compound; space group; method; result
Bi₂ClLaO₄; P4/mmm; r2SCAN+rVV10; "change of the mean refractive index with pressure 10.20 10⁻³ per GPa; largest stress-optic coefficient 14.01 per TPa; largest acousto-optic figure of merit for longitudinal sound 20.51 10⁻¹⁵ s³/kg; largest Brillouin figure n⁷p²/ρv 387 10⁻⁹ m² s/kg"
LuO₆SbZn₂; R3; r²SCAN; "change of the mean refractive index with pressure -1.66 10⁻³ per GPa; largest stress-optic coefficient 5.22 per TPa; largest acousto-optic figure of merit for longitudinal sound 1.50 10⁻¹⁵ s³/kg; largest Brillouin figure n⁷p²/ρv 20.6 10⁻⁹ m² s/kg"
Cs₂H₄Mg; C2/m; r²SCAN; "change of the mean refractive index with pressure 47.67 10⁻³ per GPa; largest Brillouin figure n⁷p²/ρv 415.9 10⁻⁹ m² s/kg"
ClCsHI; P4/mbm; r2SCAN+rVV10; "change of the mean refractive index with pressure 51.89 10⁻³ per GPa; largest stress-optic coefficient 39.7 per TPa; largest acousto-optic figure of merit for longitudinal sound 54.59 10⁻¹⁵ s³/kg; largest Brillouin figure n⁷p²/ρv 631.1 10⁻⁹ m² s/kg"
HMoO₅TlZn; P2₁2₁2₁; r²SCAN; "change of the mean refractive index with pressure 45.24 10⁻³ per GPa; largest stress-optic coefficient 14.47 per TPa; largest acousto-optic figure of merit for longitudinal sound 94.56 10⁻¹⁵ s³/kg; largest Brillouin figure n⁷p²/ρv 1084.6 10⁻⁹ m² s/kg"
ClFRb; I4/mmm; r²SCAN; "change of the mean refractive index with pressure 19.39 10⁻³ per GPa; largest stress-optic coefficient 36.99 per TPa; largest acousto-optic figure of merit for longitudinal sound 18.89 10⁻¹⁵ s³/kg"
rubidium fluorosulfite; P2₁/m; r2SCAN+rVV10; "change of the mean refractive index with pressure 21.79 10⁻³ per GPa; largest stress-optic coefficient 7.8 per TPa; largest acousto-optic figure of merit for longitudinal sound 15.6 10⁻¹⁵ s³/kg; largest Brillouin figure n⁷p²/ρv 182.8 10⁻⁹ m² s/kg"
F₄LaLi; I4₁/a; r²SCAN; "change of the mean refractive index with pressure 3.69 10⁻³ per GPa; largest stress-optic coefficient 8.03 per TPa; largest acousto-optic figure of merit for longitudinal sound 1.21 10⁻¹⁵ s³/kg; largest Brillouin figure n⁷p²/ρv 35.7 10⁻⁹ m² s/kg"
I₄K₂Pt; P4/mmm; r²SCAN; "change of the mean refractive index with pressure 75.96 10⁻³ per GPa; largest stress-optic coefficient 55.55 per TPa; largest acousto-optic figure of merit for longitudinal sound 182.4 10⁻¹⁵ s³/kg"
rubidium tribromide; P2₁; r2SCAN+rVV10; "change of the mean refractive index with pressure 71.90 10⁻³ per GPa; largest acousto-optic figure of merit for longitudinal sound 370.77 10⁻¹⁵ s³/kg; largest Brillouin figure n⁷p²/ρv 3578 10⁻⁹ m² s/kg"
perovskite LaNO₂Zr; -; r2SCAN+rVV10; "change of the mean refractive index with pressure 0.77 10⁻³ per GPa; largest stress-optic coefficient 3.8 per TPa; largest acousto-optic figure of merit for longitudinal sound 0.47 10⁻¹⁵ s³/kg; largest Brillouin figure n⁷p²/ρv 75.4 10⁻⁹ m² s/kg"
BaH₂SSe; P1̄; r2SCAN+rVV10; "change of the mean refractive index with pressure 36.94 10⁻³ per GPa; largest acousto-optic figure of merit for longitudinal sound 69.86 10⁻¹⁵ s³/kg; largest Brillouin figure n⁷p²/ρv 887 10⁻⁹ m² s/kg"